| Compound | System | Theory | Remark | Result |
|---|---|---|---|---|
| initially bare Al(111), then modified (added F: 29.0 per nm²) | recoil ejection of F from the surface, kick along the outward normal to the F atom, which has 2 F-Al bonds to the surface and is outermost, 0.83 nm² cell at 0 K | r2SCAN molecular dynamics | this method missed its lab check on differences between elements' cohesive energies; the fragment may still share charge with the slab where its flight was stopped | minimum recoil energy for ejection 10.3 eV; threshold recoil energy divided by the unrelaxed removal energy 1.30 |
| *Al(C$_{2}$H$_{5}$)$_{2}$ + *NiCl$_{2}$ → *Al(C$_{2}$H$_{5}$)$_{2}$Cl + *NiCl on Al-terminated NiAl(100) | - | rev-vdW-DF2 | this method puts whole depositions too far uphill | reaction energy at infinite separation of the adsorbed species 0.10 eV |
| Ti(CH3NCH2)(N(CH3)2)Cl2 adsorbed on Si-terminated C49-TiSi2(021) (axes a < c < b) | - | optB88-vdW//rev-vdW-DF2 | the same calculation in rev-vdW-DF2 missed its lab check | formation energy w.r.t. Ti(s) + CH$_{4}$(g) + NH$_{3}$(g) + HCl(g) + H$_{2}$(g) -1.73 eV |
| amorphous Ga-Zn oxide (Ga:Zn = 1:1) | O atom (bonded to 2 Ga and 1 Zn; 3.86 Å from the defect) at interstitial H (charge -1; as H on metal; nearest metals Zn at 1.7 Å, Zn at 1.8 Å, Zn at 2.3 Å, Zn at 2.4 Å and Zn at 2.7 Å) | LAK on r2SCAN geometries | such values missed their lab check; a learned potential made the glass; usually not the lowest form at this charge; includes a lasting rearrangement of the glass | C_Q(¹⁷O) 5.30 MHz |
| β-Si$_{3}$N$_{4}$(0001) functionalized with NH$_{2}$ at 6.0/nm² and NH at 6.0/nm² | band of the antisymmetric N-H stretch of hydrogen-bonded NH2 bonded to Si (one mode per cell) at the reacting site after the step N-H* + RuCp2 → N-Ru(C5H5)* + CpH, 1.5 nm² cell | rev-vdW-DF2 | such values missed their lab check in r2SCAN+rVV10; the product may have lower forms | harmonic frequency ω 3460 cm⁻¹ |
| added La atom in a-Zr$_{41}$Si$_{11}$N$_{48}$ | relaxed from the largest voids, mean over sites | r2SCAN | a learned potential made the glass | Q$_{B}$(La), relaxed site 1.57 e; Bader atomic volume of La in the relaxed resting position 21.3 Å3; magnetic moment on La at its relaxed site 0 μ_B; minimum interatomic distance to La at its resting site 2.38 Å |
| monoclinic Ga$_{2}$O$_{3}$ | S substitutional on O adjacent to an In substitutional on Ga, charge +1, spin 1/2, on the O site with 3 Ga at a mean 1.91 Å and the Ga site with 6 O at a mean 2.00 Å, about C1 symmetry, nucleus: Ga with 5 O at 1.93 to 2.08 Å and 1 S at 2.34 Å, 2.34 Å from the atom with the most spin | r2SCAN on HSE06 geometries | this charge is never the stable one | C$_{Q}$(⁶⁹Ga) -8.53 MHz; spin-up minus spin-down electron count in the atom's Voronoi cell -0.001 electrons |
| polar orthorhombic (Pca21) HfO2 with Sc on 12.5% of the cation sites and compensating vacancies on 3.12% of the O sites | (111) film at -2% biaxial strain, one quasi-random Hf28Sc4O62 cell, lowest unconstrained path found for polarization reversal in 32 formula units | r2SCAN | not checked against measurements | ΔE$_{sw}$ (switching barrier) 33.6 meV per formula unit |
| amorphous Si2N2O with 1.7 NH2, 3.4 OH and 3.4 NH per nm² | F atom (bonded to Hf; one of 2 alike) of intact adsorbed HfF4, coverage 0.85 per nm² | PBEsol ΔSCF on r2SCAN+rVV10 geometries | its lab check passed, but had no case like this; one small patch, and a learned potential made the glass; the surface is metastable, as it has a lower form | E$_{B}$(F 1s) (adsorbate-free surface E$_{vac}$ = 0, calibrated to one experimental line) 689.50 eV |
| gas-phase dissociative ionization e⁻ + Hf(NMe2)3(OAc) → Hf(NMe2)3 + OAc⁺ (rearranged) + 2 e⁻ | - | B2GP-PLYP-D3(BJ)//ωB97X-D3(BJ) | not checked against measurements | 0 K thermochemical limit for the reaction 13.57 eV |
| the gas-phase ligand exchange Ru(acac)2(CO)2 + AlCl3 → Ru(acac)Cl(CO)2 + Al(acac)Cl2 | acac: acetylacetonate | ωB97X-D3(BJ) | - | Ru–Cl internuclear separation for the new bond in the first-listed product 2.31 Å; Mayer bond order (MBO) of the newly formed Ru–Cl bond in the first product 1.01; Ru Hirshfeld charge (first product) 0.46 e; Al-O bond length in the second product (bond formed by the reaction) 1.80 Å; Mayer bond order of the new Al-O bond in the second product 1.56; q(Al) (Hirshfeld, second product) 0.47 e |
| one cadmium atom on an unsupported 1T-phase ZrS$_{2}$ monolayer with one sulfur vacancy on the upper side | - | HSE06+rVV10 on r2SCAN+rVV10 geometries | not checked against measurements; assumes that the spin changes freely | ΔE‡ for downward passage through the sheet, relative to the landing site on the upper face 3.13 eV; through-layer migration barrier for an atom landing on the lower face, relative to its landing site 2.18 eV |
| a Si vacancy near the interface of SiO2 on Si0.5Ge0.5(001) strained to Si | 2.2 Å into the Si0.5Ge0.5 from interface 1, at a site bonded to 2 Ge + 2 Si | HSE06 | one site in one model; not converged with the cell's size; this method missed its lab check | position of the vertical 0 → -1 level above the top of the valence band of Si$_{0.5}$Ge$_{0.5}$ 0.46 eV; structural relaxation energy after vertical charging, q = 0 to q = -1 0.15 eV; position of the vertical -1 → 0 level above the top of the valence band of Si$_{0.5}$Ge$_{0.5}$ 0.16 eV; structural relaxation energy after vertical charging, q = -1 to q = 0 0.14 eV; ΔQ (0/-1) 2.7 amu^½ Å |
| AlN | vanadium substitutional on Al, in its lowest form at each charge | HSE06 | not checked against measurements | minimum principal component of the elastic dipole tensor, charge state +1, Fermi level at the valence band maximum (positive for expansion) -0.6 eV; intermediate principal component of the defect elastic dipole in charge state +1, Fermi energy at the valence-band maximum, positive for a defect that expands the host -0.6 eV; P$_{max}$(q = +1, E$_{F}$ = E$_{VBM}$), largest eigenvalue of the elastic dipole tensor (positive = expansion) 6.0 eV |
| Co(PF$_{3}$)$_{4}$ on Co/Si-terminated CoSi$_{2}$(110) | - | RPBE//rev-vdW-DF2 | the same calculation in rev-vdW-DF2 missed its lab check; some starts fell apart, so it may be short-lived | reaction energy to form it from solid cobalt and gaseous HF, PH$_{3}$ and H$_{2}$ -4.24 eV |
| gas-phase dissociation Zr(NHMe)(NMe2)3 → Zr(NHMe)(NMe2)2 + NMe2 | - | r2SCAN-D4//ωB97X-D3(BJ) | not checked against measurements | BDE at 0 K 3.47 eV |